[PET-OMAD-S (machine-learned potential)] YSc2Ga2N5 (space group R-3m): isotropic shear modulus μ (Hill approximation) = 77.70 GPa, Young's modulus (Voigt–Reuss–Hill average) = 205.4 GPa, elastic tensor component C11 = 357.2 GPa, elastic tensor component C12 = 137.3 GPa, elastic tensor component C13 = 93.51 GPa, elastic tensor component C33 = 364.3 GPa
[PBEsol] CsRbTe (space group F-43m): isotropic shear modulus μ (Hill approximation) = 4.71 GPa, Young's modulus (Voigt–Reuss–Hill average) = 12.49 GPa, elastic tensor component C11 = 19.35 GPa, elastic tensor component C12 = 8.28 GPa, elastic tensor component C44 = 4.23 GPa